Computed values

formula & case & theory & remark & result \\
\hline
hydrogenated amorphous Si network (H12Si108) in which 10% of the atoms are H & reaction Si-H + CH3OH → Si-OCH3 + H2 of one molecule with one Si-H bond, at one 1.49 Å bond picked for a low product, with the attacked Si bonded to 1 H and 3 Si, and the leaving H to 1 Si & r²SCAN on r²SCAN+rVV10 geometries & barely checked against measurements; a learned potential made the glass; some cells of the glass have a lower form; probably about 0.2 eV too low, to judge by coupled cluster on molecules & transition state energy E_TS (referenced to the free gas and pristine glass) 1.56 eV \\
amorphous Si4O5N2 & reaction Si-N + HCl → Si-Cl + H-N of one molecule with one Si-N bond, lowest found in a search over such bonds & r²SCAN on r²SCAN+rVV10 geometries & barely checked against measurements; a learned potential made the glass; probably about 0.2 eV too low, to judge by coupled cluster on molecules; the attacked bond doesn't fully break & transition state energy E_TS (referenced to the free gas and pristine glass) -0.10 eV \\
a-ZnSnO3 & reaction Zn-O + NH3 → Zn-NH2 + H-O of one molecule with one Zn-O bond, at one 2.1 Å bond picked as typical, with the attacked Zn bonded to 6 O, and the leaving O to 3 Zn and 1 Sn at angles of 89°, 107° and 148° to the bond & r²SCAN on r²SCAN+rVV10 geometries & barely checked against measurements; a learned potential made the glass; other bonds change too; probably about 0.2 eV too low, to judge by coupled cluster on molecules; the search is unsure in glasses with a metal; the energy may include a settling of the glass & transition state energy E_TS (referenced to the free gas and pristine glass) 1.96 eV \\
dimer-reconstructed Si(100)-(2×1) surface with each dimer atom capped by one Cl & etch step (*Ge)(*Si)(*SiCl)SiCl + Cl(g) → (*Si)(*SiCl)SiCl2 + *Ge• (Cl• breaking the Si-Ge back bond, from the Si side; Ge in place of one of the site's Si neighbours), 1.18 nm² cell & rev-vdW-DF2//r²SCAN+rVV10 & r2SCAN+rVV10 missed its lab check on barriers; its electronic state is in doubt; other bonds change too; semilocal DFT tends to lower or remove radicals' barriers; the etchant has already bound at the start; the path was followed in a higher electronic state; the saddle may be that of another motion; without the halogen atom's spin-orbit coupling & transition-state energy relative to the separated reactants -0.31 eV \\
α-cristobalite SiO2(101) with 4.9 single silanols per nm² & reaction O-InEt2* + O3 → O-InEt(OOOEt)* (oxidant's insertion; following O-H* + InEt3 → O-InEt2* + C2H6; the grafted In is bonded to one O and one OH of the surface), 1.63 nm² cell & ωB97M-V//r²SCAN+rVV10 & not checked against measurements; its electronic state is in doubt; one determinant describes ozone poorly & transition-state energy relative to the separated reactants -0.71 eV; reverse activation energy 2.66 eV \\
silicon oxycarbide (amorphous, 9 at% C, 0 at% H, model formula Si42C10O64) & reaction Si-O + CH3OH → Si-OCH3 + H-O of one molecule with one Si-O bond, at one 1.67 Å bond picked for a low transition state, with the attacked Si bonded to 4 O, and the leaving O to 2 Si at an angle of 158° to the bond & PBE0-D3(BJ) on r²SCAN+rVV10 geometries & barely checked against measurements; the glass is a bond-switching model; probably about 0.2 eV too low, to judge by coupled cluster on molecules & transition state energy E_TS (referenced to the free gas and pristine glass) -0.47 eV \\
hydrogenated amorphous silicon carbonitride (SiCN:H) with 21% H (modelled as Si46N32C26H28) & reaction Si-H + H2 → Si-H + H2 of one molecule with one Si-H bond, lowest found in a search over such bonds & PBE0-D3(BJ) on r²SCAN+rVV10 geometries & barely checked against measurements; the glass is a bond-switching model; this glass's gap and easiest reactions may be those of defects; probably about 0.2 eV too low, to judge by coupled cluster on molecules & transition state energy E_TS (referenced to the free gas and pristine glass) 2.11 eV \\
a-CaMgSi2O6 & reaction Mg-O + NH3 → Mg-NH2 + H-O of one molecule with one Mg-O bond, at one 1.97 Å bond picked for a low product, with the attacked Mg bonded to 4 O, and the leaving O to 1 Si and 2 Mg at angles of 112° and 125° to the bond & r²SCAN on r²SCAN+rVV10 geometries & barely checked against measurements; a learned potential made the glass; other bonds change too; probably about 0.2 eV too low, to judge by coupled cluster on molecules; the search is unsure in glasses with a metal; the attacked bond doesn't fully break & transition state energy E_TS (referenced to the free gas and pristine glass) 1.29 eV \\